DFT results

| Crystal | Space group | Functional | Remark | E$_{form}$ [eV per atom] |
|---|---|---|---|---|
| Sn2HfS4Se2 | C2/m | PET-OMAD-S (machine-learned potential) | doubtful: it includes the strain energy of another functional's geometry | -0.72 |